First-principles data

Calculations on monoclinic As₃Se₄ in C2/m, No. 12 with rVV10 yield a theoretical energy band gap of 0.00 eV.

Calculations on SnGe4Se4Te in R3m with r²SCAN (remark: doubtful: the gap is so narrow that the bands may be inverted) yield a m_e* of 0.24 mₑ.

With GGA-PBEsol, we obtain for monoclinic CuPdTi₄ in P2/m, No. 10 (remark: doubtful: it relaxed to a cell whose proportions differ from the given one's by over 8%) a volume of 15.3 Å3/atom.

With GGA-PBEsol, we obtain for tetragonal AlSr₂O₄ in I4/mmm, No. 139 a density of states within about 0.2 eV of the Fermi energy of 1.050 states/eV per atom, a Voigt–Reuss–Hill shear modulus of 60.84 GPa, a VRH-averaged elastic modulus E of 156.6 GPa, a c11 of 204.0 GPa, a c12 of 60.52 GPa and a c13 of 89.82 GPa.

Calculations on the tetragonal CuAg₅ (110) surface in P4/mmm, No. 123 (4.0 Å slab) with HSE (remark: doubtful) yield a density of states within about 0.2 eV of the Fermi energy of 0.262 states/eV per atom.

Calculations on the rhombohedral Ge₅S₂Se₂Te (11-20) surface in R3m, No. 160 (3.9 Å slab) with GGA-PBEsol yield a VBM depth below vacuum of 4.99 eV.

With GGA-PBEsol, we obtain for W6Mo3Cr3C7N5 in P1 a density ρ of 12.24 g/cm^3, an average distance from each atom to its closest neighbor of 2.102 angstrom, a lattice parameter a of 4.897 angstrom, a cell length b of 4.897 angstrom, a length of lattice vector c of 11.11 angstrom and an average distance between N and its 6 nearest neighbours of 2.145 angstrom.

With r2SCAN+SOC, we obtain for the cubic PtMgAs (110) surface in F-43m, No. 216 (12.8 Å slab) a density of states within about 0.2 eV of the Fermi energy of 0.416 states/eV per atom.

With HSE, we obtain for the (11-20) surface of corundum-type Ti2O3 in R-3c (7.6 Å film) a theoretical direct gap E_g,dir of 0.903 eV.

With r²SCAN, we obtain for the hexagonal GaZnMn₄C₂ (11-20) surface in P-6m2, No. 187 (7.1 Å slab) (remark: doubtful) an E_vac − E_F of 4.01 eV.

With HSE, we obtain for a neutral Ir vacancy (V_Ir) in rhombohedral Ir₃Ca₂Si in R-3m, No. 166 (24 atoms per supercell, pure elements as reference) (remark: doubtful: it includes the strain energy of another functional's geometry) a defect formation energy of 1.38 eV.

Calculations on hexagonal Y₂TeSe in P6₃/mmc, No. 194 with HISS yield a density of states within about 0.4 eV of the Fermi energy of 0.283 states/eV per atom.

Calculations on I substituting for S (site 1 of 2) in TaS2H in R3m (1 in 14) with DFT-LDA yield a theoretical maximum bandgap in the neighbourhood of the Fermi energy of 1.736 eV and a theoretical electronic gap between occupied and empty levels of 0.000 eV.

With r2SCAN+rVV10, we obtain for the (001) surface of InNbO4 in C2/m (13.3 Å film) an E_vac − E_CBM of 5.23 eV.

Calculations on monoclinic Ge₃Si in Pm, No. 6 with r²SCAN yield a lattice parameter a of 6.856 angstrom, a cell length b of 3.959 angstrom and a length of lattice vector c of 12.98 angstrom.

Calculations on In7Al in Fm-3m with BLYP (remark: doubtful) yield a density of states within about 0.4 eV of the Fermi energy of 0.585 states/eV per atom.